Simulation summary

Crystal, Symmetry, Case, Method, Remark, Result
BeZnSe2, P-4m2, "Cl substituting for Se, 1 in 16", hybrid DFT (HSE06), -, theoretical widest gap near the Fermi level 3.178 eV; theoretical gap between filled and empty levels 0.000 eV
Ba2AuZn3, Fmmm, "point defect Cu(Au), sublattice concentration 1/4", hybrid DFT (HSE06), doubtful: it relaxed to a cell whose proportions differ from the given one's by over 8%, density of states within about 0.4 eV of the Fermi level 0.613 states/eV per atom